| formula | case | method | remark | log10 of the reactive sticking coefficient at 300 °C, neglecting site blocking by the layer |
|---|---|---|---|---|
| the reaction Si2H6* → 2 SiH3* on Mo(110) precovered with 8.0 O per nm² | 1.12 nm² cell | harmonic transition-state theory on RPBE//rev-vdW-DF2 | the layer rearranges into a higher form than its reference, and a lower one may exist | -0.6 |